Simulation summary

Task: estimate the TM result for monoclinic Mg5In in No. 5.
Answer: mean density of states in a window of roughly ±0.4 eV centred on E_F 0.412 states/eV per atom

Q: What does optPBE-vdW give for Hg substituting for Zn in trigonal Ba3Au2Zn2P4 in No. 164 (1 in 8)?
A: The mean density of states in a window of roughly ±0.4 eV centred on E_F is 0.172 states/eV per atom.

Task: estimate the r2SCAN result for Ga substituting for Hf in HfSi2 in C2/c (1 in 10).
Answer: mean density of states in a window of roughly ±0.4 eV centred on E_F 0.253 states/eV per atom

Q: What does N12 give for Hg substituting for Au (next to 2 Au, 3 In and 4 Sb) in Au4In3Sb in Pmm2 (6.25% Hg)?
A: The mean density of states in a window of roughly ±0.4 eV centred on E_F is 0.345 states/eV per atom.

Task: estimate the HSE06 result for Ca2Pt3Sn in R-3m.
Answer: mean density of states in a window of roughly ±0.4 eV centred on E_F 0.325 states/eV per atom

Task: estimate the LDA result for B substituting for C in tetragonal Si5C in No. 115 (1 in 8).
Answer: mean density of states in a window of roughly ±0.4 eV centred on E_F 0.086 states/eV per atom

Q: What does PBEsol give for rhombohedral Ca2PtAl3 in No. 166?
A: The mean density of states in a window of roughly ±0.4 eV centred on E_F is 0.464 states/eV per atom.

Task: estimate the r2SCAN result for a neutral Se vacancy defect in trigonal Y3SeS2 in No. 164 (24-atom cell).
Answer: mean density of states in a window of roughly ±0.4 eV centred on E_F 0.483 states/eV per atom

Task: estimate the r2SCAN result for tetragonal PtPd9Zn2 in No. 123.
Answer: mean density of states in a window of roughly ±0.4 eV centred on E_F 1.049 states/eV per atom

Q: What does HISS give for a neutral S vacancy defect in monoclinic ordered CdS0.25Se0.75 in No. 12 (32-atom cell)?
A: The mean density of states in a window of roughly ±0.4 eV centred on E_F is 0.100 states/eV per atom.

Task: estimate the HSE06 result for a neutral Bi vacancy defect in tetragonal BaCuBiAs in No. 129 (32-atom cell).
Answer: mean density of states in a window of roughly ±0.4 eV centred on E_F 0.465 states/eV per atom

Q: What does r2SCAN give for InGa3NAs3 in Pm?
A: The mean density of states in a window of roughly ±0.4 eV centred on E_F is 0.042 states/eV per atom.

Task: estimate the r2SCAN result for Cu substituting for Pd (11-fold site) in tetragonal NbPd5Al in No. 123 (1 in 20).
Answer: mean density of states in a window of roughly ±0.4 eV centred on E_F 0.602 states/eV per atom

Task: estimate the r2SCAN result for neutral antisite vanadium on the Nb sublattice in tetragonal Nb2VW in No. 123 (32-atom cell) (remark: not the ground state; doubtful).
Answer: mean density of states in a window of roughly ±0.4 eV centred on E_F 1.220 states/eV per atom

Task: estimate the HISS result for a neutral Se interstitial in rhombohedral Ba3MgY3Se8 in No. 166 (30-atom cell).
Answer: mean density of states in a window of roughly ±0.4 eV centred on E_F 0.221 states/eV per atom

Task: estimate the r2SCAN+SOC result for orthorhombic Cu2CdSiSe4 in No. 39.
Answer: mean density of states in a window of roughly ±0.4 eV centred on E_F 0.250 states/eV per atom